First-principles data

With CCSD(T)//ωB97X-D3(BJ), we obtain for the loss of F⁻ from MoOF3 on gas-phase electron attachment to leave neutral MoOF2 (remark: not checked against measurements; some of this molecule's thresholds have a large triples correction) a thermochemical threshold energy at 0 K of 1.26 eV.
With B2GP-PLYP-D3(BJ)//ωB97X-D3(BJ), we obtain for the electron-impact fragmentation of MoH2F4 gas into a rearranged MoH2F3⁺ cation and the atomic anion F⁻ (remark: not checked against measurements) a thermochemical threshold energy at 0 K of 9.05 eV.
Calculations on the ligand transfer F* + SiCl4 → Cl* + SiFCl3, which hands Cl to a top Zn atom (originally bonded to 5 F) on ZnF2(110) (1.65 nm² cell) with transition-state theory on HSE06-D3(BJ)//r²SCAN+rVV10 (remark: r2SCAN+rVV10 missed its lab check on barriers) yield a log10 of the rate of crossing the barrier in s⁻¹ (from the gas at 1 Torr, per free site, 150 °C) of 1.4, a log10 of the rate of crossing the barrier in s⁻¹ (from the gas at 1 Torr, per free site, 250 °C) of 1.4, a log10 of the rate of crossing the barrier in s⁻¹ (from the gas at 1 Torr, per free site, 350 °C) of 1.3, a log10 of the rate constant of crossing the barrier in s⁻¹ (from the adsorbed state, 150 °C) of 4.5, a log10 of the rate constant of crossing the barrier in s⁻¹ (from the adsorbed state, 250 °C) of 6.0 and a log10 of the rate constant of crossing the barrier in s⁻¹ (from the adsorbed state, 350 °C) of 7.0.
With PBE0-D3(BJ), we obtain for gaseous YF a Y-F distance (centre to ligand) of 1.920 Å, an intrinsic atomic orbital charge on the central Y of 0.48 e and a Bader charge on the central Y of 0.77 e.
Calculations on gaseous ZnEt(CF3) (name: ethyl(trifluoromethyl)zinc) with PBE0-D3(BJ)//ωB97X-D3(BJ) (remark: not checked against measurements) yield an adiabatic ionization energy of 8.95 eV, an adiabatic electron affinity of 0.20 eV and an anion vertical detachment energy of 1.16 eV.
Calculations on H_i in a-InGaZnO4 (quench rate 270 K/ps) (mean over O sites bonded to 2 In + 2 Zn) with r2SCAN (remark: a learned potential made the glass; not checked against measurements) yield an energy relative to the average O site (charge +1) of -0.12 eV.
Calculations on gaseous Ni(O2CH)2 (name: bis(formato)nickel) with ωB97X-D3(BJ) (remark: a ground state's spin is unsure) yield a zero-point energy of 1.324 eV.
Calculations on a complex of a missing O atom and a H interstitial defect (V_O–H_i) in ordered Hf0.5Zr0.5O2 [Pc, No. 7] (polar orthorhombic phase, Hf and Zr in alternate (001) planes, charge -2, spin 1/2, on the O site with 1 Hf and 2 Zr at a mean 2.11 Å, about C1 symmetry, nucleus: Zr with 1 H at 1.99 Å and 6 O at 2.12 to 2.48 Å, with the most spin) with PBEsol on HSE06 geometries yield a net spin on the atom (in its Voronoi cell) of 0.327 electrons.
Calculations on CHCOH adsorbed on Rh(111) with rev-vdW-DF2 yield a shortest bond from adsorbate C to surface Rh of 1.98 Å, a C-H bond length within the adsorbate of 1.10 Å, a C-C bond length within the adsorbate of 1.41 Å, a C-O bond length within the adsorbate of 1.34 Å and a O-H bond length within the adsorbate of 0.98 Å.
Calculations on CH3CH2CH2CH2 on the Si-terminated C49-TiSi2(021) surface (a < c < b) with rev-vdW-DF2 yield a net Bader charge on the adsorbate of -0.67 e, a work function change on adsorption (one adsorbate per 1.36 nm²) of -0.38 eV and a highest harmonic wavenumber of the adsorbate of 3003 cm-1.
With ωB97M-V/SMD//B3LYP-D4, we obtain for the third activated complex formed as the HF2⁻ ion breaks the Si–N bond of Si(OH)3-N(SiH3)2 (a cluster mimicking silicon nitride) in aqueous solution (3 further explicit waters, etchant at 1 mol/L, associative path; at this point: Si-N breaks) a Si-N Wiberg bond order (bond to the leaving group) of 0.21, an intrinsic atomic orbital charge on the central Si of 1.93 e and an intrinsic atomic orbital charge on the leaving N of -1.14 e.
Calculations on a Na interstitial defect (Na_i) in cubic BP (in the growth that favours it most, with chemical potentials relative to the elements of -0.39 eV for Na) with r²SCAN with HSE06 band edges + a hydrogenic model with r²SCAN's band mass (remark: a lower state may be missing; not checked against measurements) yield a formation energy with Fermi level at valence band top (charge 0) of 6.53 eV.
Calculations on a freestanding 3.94-nm-thick (100)-oriented thin film of Mo [Im-3m, No. 229] (25 atomic layers, 300 K, current along [001]) with RPBE on rescaled r²SCAN geometries (remark: not checked against measurements) yield a ballistic conductance per width (Fermi level shifted by -0.2 eV) of 40.3 G₀/nm, a ballistic conductance per width (Fermi level shifted by -0.1 eV) of 43.7 G₀/nm, a ballistic conductance per width (Fermi level shifted by +0.1 eV) of 41.7 G₀/nm and a ballistic conductance per width (Fermi level shifted by +0.2 eV) of 45.4 G₀/nm.
With rev-vdW-DF2, we obtain for the loss of the N(CH3)2 ligand from Al(N(CH3)2)I2* to form AlI2* and N(CH3)2* on the Al-terminated (110) surface of Al3Ti (remark: this method missed its lab check) an activation barrier from the adsorbed reactant of 0.84 eV and an energy of the transition state relative to the gas-phase reactant of -1.87 eV.
With transition-state theory with Eckart tunneling on PW6B95-D3(BJ)//ωB97X-D3(BJ), we obtain for the gas-phase abstraction Ru(C6H6)(chd) + Cl → Ru(cyclo[CH2CHCHCHCHCH])(C6H6) + HCl (chd: 1,3-cyclohexadiene) (remark: not checked against measurements; in ωB97M-V at 300 °C it's limited by collisions, so only an upper bound; overstated, as the saddle lies below the reactants) a log10 of the rate constant in cm³ molecule⁻¹ s⁻¹ (100 °C, high-pressure limit) of -9.4, a log10 of the rate constant in cm³ molecule⁻¹ s⁻¹ (200 °C, high-pressure limit) of -9.4, a log10 of the rate constant in cm³ molecule⁻¹ s⁻¹ (300 °C, high-pressure limit) of -9.3 and a log10 of the rate constant in cm³ molecule⁻¹ s⁻¹ (400 °C, high-pressure limit) of -9.3.
Calculations on Co at the Σ5 (001) twist GB in fcc Cu (one solute atom per 0.64 nm²) with PBEsol (remark: only its sign in r2SCAN was checked against measurements) yield a Rice-Wang change in the work of separation per solute atom (negative if embrittling) (solute at its most stable site on either fracture surface) of -0.20 eV.